Calculated properties

Crystal  Space group  Method  Average volume per atom [Å³/atom]
MgCo2O3  Cmmm  hybrid DFT (HSE06)  9.5
ScWCu₂C  P1  DFT (r2SCAN)  13.3